Calculated properties

compound; space group; method; result
La₃CO₂; Immm; r2SCAN; "O 2p orbital occupancy per atom 4.8; occupied O 2p band center relative to the Fermi level -4.67 eV"
Zn₄P₆ON₁₂; I4̄3m; r2SCAN shifted to the HSE06 gap; "direct optical absorption onset E_onset at 10 μm⁻¹ 5.65 eV; α_direct at λ = 589 nm 0.00 per μm; limiting efficiency of a 0.5-micrometre-thick solar cell based on the direct absorption spectrum 0.0 %"
CaMg₆Zr intermetallic; P4/mmm; r2SCAN; ΔEf 0.01 eV atom⁻¹
HgCrSeO6; C2; r2SCAN; "mean Bader basin volume V_Bader of Hg 17.8 Å3; mean Bader basin volume V_Bader of Cr 6.8 Å3; mean Bader basin volume V_Bader of Se 6.5 Å3; mean Bader basin volume V_Bader of O 12.3 Å3"